Crystal & Space group & Case & Method & Remark & Result & expt. \\
\hline
Ca$_{2}$O$_{6}$PtRh & C2/m & at a temperature of 600 K & DFT-r2SCAN & - & lattice thermal conductivity (a) 5.2 W/(m K); lattice thermal conductivity (b) 16 W/(m K); lattice thermal conductivity (c) 7.1 W/(m K) & - \\
Li$_{8}$O$_{6}$Pb & R$\bar{3}$ & - & DFT-r2SCAN & - & rms displacement along one axis at 0 K (Li) 0.083 Å; rms displacement along one axis at 0 K (Pb) 0.028 Å; rms displacement along one axis at 0 K (O) 0.058 Å & - \\
N$_{3}$WY & C2/c & n-type carriers & r²SCAN with spin–orbit coupling & - & Seebeck coefficient at 600 K (doping 1e+18 per cm³) -753 μV/K; Seebeck coefficient at 600 K (doping 1e+19 per cm³) -555 μV/K; Seebeck coefficient at 600 K (doping 1e+20 per cm³) -357 μV/K; Seebeck coefficient at 600 K (doping 1e+21 per cm³) -165 μV/K & - \\
beta-Li$_{3}$O$_{4}$Ta & C2/c & at a temperature of 300 K & DFT-r2SCAN & - & frequency below which heat is carried (50%) 53 cm-1; frequency below which heat is carried (90%) 152 cm-1 & - \\
hematite (Fe$_{2}$O$_{3}$) & - & O(1s) photoemission peak & r²SCAN+U & - & binding energy from the valence band top 528.17 eV & - \\
GaMnS$_{7}$Sm$_{3}$ & P6$_{3}$ & - & r²SCAN and HSE06 & - & largest longitudinal e 1.42 C/m²; largest longitudinal d 26.8 pC/N; largest shear d 27.9 pC/N; size of hydrostatic d 8.9 pC/N; largest longitudinal g 136 mV m/N; largest thickness coupling k2 13.1 % & - \\
Na4WO5 & P-1 & - & DFT-HSE06 & - & electronic permittivity 3.06; refractive index 1.75; birefringence 0.080; reflectance below the gap 0.074; electronic polarisability 11.5 Å³ per formula unit & - \\
Ca$_{3}$P$_{14}$Si$_{8}$ & P2$_{1}$/c & - & DFT-r2SCAN & - & hole Frohlich coupling 0.519; hole polaron binding 15 meV; hole polaron mass 0.55 m_e; mean longitudinal polar phonon 28 meV & - \\
Ag$_{6}$F$_{8}$Mg & R$\bar{3}$ & - & r²SCAN with spin–orbit coupling & The undoped crystal's own electrons and holes change the coefficient by 10 μV/K or more up to 10¹⁸ per cm³ at 600 K and up to 10²⁰ at 900 K, and the second set's often at heavier doping and lower temperature too. Those values, of which some even have their sign reversed, hang on the gap, and on giving electrons and holes the same relaxation time. r2SCAN usually makes a gap too narrow. HSE06 gives these bands a gap of 2.28 eV; The holes are so heavy that they may hop rather than move in bands, which the calculation assumes & undoped Seebeck coefficient (600 K) -762 μV/K; undoped Seebeck coefficient (900 K) -510 μV/K & - \\
MoO$_{6}$Sr$_{3}$ & R$\bar{3}$ & at a temperature of 300 K & DFT-r2SCAN & - & lattice thermal conductivity 5.3 W/(m K); isotopically pure lattice thermal conductivity 5.3 W/(m K); lattice thermal conductivity in 100 nm grains 3.1 W/(m K); lattice thermal diffusivity 2.5 mm²/s; isochoric heat capacity 2.12 MJ/(m³ K); heat capacity weighted anharmonic linewidth percent of frequency 2.5 & - \\
3R-Cl$_{2}$Zr & - & - & r²SCAN+rVV10 & - & mean phonon frequency (Zr) 197 cm-1; mean phonon frequency (Cl) 227 cm-1 & - \\
KCuZrS3 & Cmcm & holes & HSE06 with spin–orbit coupling & - & highest power factor over relaxation time (300 K) 7.9 ×10¹⁰ W/(m K² s); highest power factor over relaxation time (600 K) 16 ×10¹⁰ W/(m K² s); highest power factor over relaxation time (900 K) 26 ×10¹⁰ W/(m K² s) & - \\
Cu$_{2}$O$_{5}$Sr$_{2}$ & Pbam & - & DFT-r2SCAN & - & mean phonon frequency (Sr) 142 cm-1; mean phonon frequency (Cu) 242 cm-1; mean phonon frequency (O) 351 cm-1 & - \\
Al$_{3}$NO$_{3}$ & Pnma & n-type carriers & HSE06 with spin–orbit coupling & - & Seebeck coefficient at 600 K (doping 1e+18 per cm³) -456 μV/K; Seebeck coefficient at 600 K (doping 1e+19 per cm³) -262 μV/K; Seebeck coefficient at 600 K (doping 1e+20 per cm³) -99 μV/K & - \\
As$_{4}$Ba$_{3}$Zn$_{2}$ & C2/m & n-type carriers & HSE06 with spin–orbit coupling & - & highest power factor over relaxation time (300 K) 4.5 ×10¹⁰ W/(m K² s); highest power factor over relaxation time (600 K) 8.6 ×10¹⁰ W/(m K² s); highest power factor over relaxation time (900 K) 12 ×10¹⁰ W/(m K² s) & - \\
Mg2TeSe & R3m & - & r²SCAN+rVV10 & - & mean phonon frequency (Mg) 237 cm-1; mean phonon frequency (Te) 98 cm-1; mean phonon frequency (Se) 128 cm-1 & - \\
Cu$_{2}$O$_{4}$Zn & Fd$\bar{3}$m & - & DFT-r2SCAN & may be too low, without LO-TO splitting & highest phonon frequency 654 cm-1 & - \\
stannite Cu$_{2}$HgSiTe$_{4}$ & - & - & HSE06 with spin–orbit coupling & - & undoped conductivity over relaxation time (a, 600 K) 0.0094 ×10¹⁸ per Ω m s; undoped conductivity over relaxation time (a, 900 K) 0.15 ×10¹⁸ per Ω m s; undoped conductivity over relaxation time (c, 600 K) 0.0070 ×10¹⁸ per Ω m s; undoped conductivity over relaxation time (c, 900 K) 0.10 ×10¹⁸ per Ω m s & - \\
α-INTi & - & - & HSE06 with spin–orbit coupling & - & undoped conductivity over relaxation time (a, 300 K) 0.00041 ×10¹⁸ per Ω m s; undoped conductivity over relaxation time (a, 600 K) 0.10 ×10¹⁸ per Ω m s; undoped conductivity over relaxation time (a, 900 K) 0.82 ×10¹⁸ per Ω m s; undoped conductivity over relaxation time (b, 300 K) 0.00024 ×10¹⁸ per Ω m s; undoped conductivity over relaxation time (b, 600 K) 0.052 ×10¹⁸ per Ω m s; undoped conductivity over relaxation time (b, 900 K) 0.39 ×10¹⁸ per Ω m s & - \\
Cu2GaAlTe4 & I-42m & holes & r²SCAN with spin–orbit coupling & The undoped crystal's own electrons and holes change the coefficient by 10 μV/K or more up to 10¹⁸ per cm³ at 600 K and up to 10¹⁹ at 900 K, and the second set's often at heavier doping and lower temperature too. Those values, of which some even have their sign reversed, hang on the gap, and on giving electrons and holes the same relaxation time. r2SCAN usually makes a gap too narrow. HSE06 gives these bands a gap of 0.88 eV & highest power factor over relaxation time (with a coefficient of at least 100 microvolt per K, 600 K) 19 ×10¹⁰ W/(m K² s) & - \\
CuEuFSe & P4/nmm & - & DFT-r2SCAN & - & net moment 1.75 μB/atom & - \\
Nd$_{2}$O$_{7}$Si$_{2}$ & P2$_{1}$/c & - & DFT-r2SCAN & - & electron Frohlich coupling 5.27; electron polaron binding 328 meV; hole Frohlich coupling 6.42; mean longitudinal polar phonon 57 meV & - \\
winstanleyite (O$_{8}$Te$_{3}$Ti) & - & - & DFT-r2SCAN & - & energy above hull 0.0 meV/atom; cohesive energy 4.50 eV/atom; density 5.48 g/cm³; formation energy with spin-orbit coupling -1.631 eV/atom & density 5.632 g/cm³ (winstanleyite, calculated from cell, X-ray) \\
Sn4P3 & R-3m & - & DFT-r2SCAN & - & phonon-limited resistivity at 300 K 22.0 μΩ cm & - \\